Zn2Ti3O8 [Cmce], (130) surface plane by r²SCAN → valence band maximum below the vacuum level 7.46 eV